Calculated properties

Formula	Symmetry	Theory	Remark	Energy of mixing from HgSe and HgTe in the R3m structure [meV/atom]
Hg6Te5Se	Pm	hybrid DFT (HSE06)	doubtful: it includes the strain energy of another functional's geometry	6.014